{"formula": "MnRhSi", "sg": "Pnma", "case": "Au dopant on a Rh site (AuRh), 1 in every 8 substituted", "xc": "HSE06 hybrid DFT", "density of states within about 0.4 eV of the Fermi energy [states/eV per atom]": 0.271, "spin polarization ratio near the Fermi energy [%]": -4.76, "net spin magnetic moment per cell [μ_B]": 32.74, "largest on-site spin moment [μ_B]": 4.237}
{"formula": "Ca2Ir4InGe3", "sg": "P-4m2", "xc": "HSE06 hybrid DFT", "density of states within about 0.4 eV of the Fermi energy [states/eV per atom]": 0.327, "G_VRH [GPa]": 42.71, "Hill Young's modulus E_H [GPa]": 116.5, "single-crystal elastic constant C11 [GPa]": 189.8, "single-crystal elastic constant C12 [GPa]": 107.6, "single-crystal elastic constant C13 [GPa]": 123.1}
{"formula": "Pd2Au2AgCu2", "sg": "C2/m", "xc": "DFT (PBEsol)", "density of states within about 0.4 eV of the Fermi energy [states/eV per atom]": 0.324}
{"formula": "Ba2Fe2OSe2F2", "sg": "I4/mmm", "case": "neutral Fe self-interstitial (Fe(i)), supercell of 36 atoms", "xc": "DFT-LDA", "density of states within about 0.4 eV of the Fermi energy [states/eV per atom]": 0.536, "spin polarization ratio near the Fermi energy [%]": -85.25, "net spin magnetic moment per cell [μ_B]": 34, "largest on-site spin moment [μ_B]": 3.369}
{"formula": "TiW2AlC2", "sg": "P6_3/mmc", "case": "Si dopant on an Al site (SiAl), 1 in every 8 substituted", "xc": "GAM", "density of states within about 0.4 eV of the Fermi energy [states/eV per atom]": 0.457}
{"formula": "6R-TaS2", "sg": "R3m", "case": "Lu substituting for Ta (site 1 of 2), 1 in 8", "xc": "mBEEF", "density of states within about 0.4 eV of the Fermi energy [states/eV per atom]": 0.433}
{"formula": "SnGe3Si", "sg": "P1", "xc": "OFR2", "density of states within about 0.4 eV of the Fermi energy [states/eV per atom]": 0.057}
{"formula": "V5Se4", "sg": "I4/m", "case": "La substituting for V (12-fold site), 1 in 15", "xc": "DFT (PBEsol)", "density of states within about 0.4 eV of the Fermi energy [states/eV per atom]": 0.828}
{"formula": "Hf2ZrNbS8", "sg": "P3m1", "case": "Cl dopant on a S site (ClS) (site 1 of 8), 1 in every 32 substituted", "xc": "DFT (PBEsol)", "density of states within about 0.4 eV of the Fermi energy [states/eV per atom]": 0.307}
{"formula": "Cr3C2", "sg": "Cmcm", "case": "Mn dopant on a Cr site (MnCr) (site 1 of 2), 1 in every 18 substituted", "xc": "HSE03+SOC", "density of states within about 0.4 eV of the Fermi energy [states/eV per atom]": 0.572}
{"formula": "Ca2MnNi4As3", "sg": "P-4m2", "case": "neutral H interstitial, 30-atom cell", "xc": "DFT-LDA", "remark": "not the ground state", "density of states within about 0.4 eV of the Fermi energy [states/eV per atom]": 0.643, "spin polarization ratio near the Fermi energy [%]": 3.05, "net spin magnetic moment per cell [μ_B]": 11.48, "largest on-site spin moment [μ_B]": 3.790}
{"formula": "VCuZn6", "sg": "P4/mmm", "case": "neutral Zn on the vanadium site (Zn(V)), supercell of 32 atoms", "xc": "BEEF-vdW", "density of states within about 0.4 eV of the Fermi energy [states/eV per atom]": 0.391, "spin polarization ratio near the Fermi energy [%]": 9.11, "net spin magnetic moment per cell [μ_B]": 2.655, "largest on-site spin moment [μ_B]": 1.169}
{"formula": "L12 NbIr3", "case": "Zn dopant on an Ir site (ZnIr), 1 in every 24 substituted", "xc": "EV93", "density of states within about 0.4 eV of the Fermi energy [states/eV per atom]": 0.432}
{"formula": "RhIr3", "sg": "Fmmm", "xc": "r2SCAN meta-GGA", "density of states within about 0.4 eV of the Fermi energy [states/eV per atom]": 0.993, "G_VRH [GPa]": 225.4, "Hill Young's modulus E_H [GPa]": 558.4, "Poisson's ratio ν_H in the Hill approximation": 0.239, "polycrystalline P-wave velocity [km/s]": 5.722, "aggregate shear-wave velocity V_S [km/s]": 3.352}
{"formula": "SrCaRu2O6", "sg": "Amm2", "case": "Cl dopant on an O site (ClO) (site 2 of 4), 1 in every 18 substituted", "xc": "MS-PBEl", "density of states within about 0.4 eV of the Fermi energy [states/eV per atom]": 0.612}
{"formula": "Ti2TaAl3", "sg": "Cmmm", "case": "neutral missing Al atom (VAl) (next to 4 Al, 4 Ta and 4 Ti), supercell of 36 atoms", "xc": "optPBE-vdW", "density of states within about 0.4 eV of the Fermi energy [states/eV per atom]": 0.721}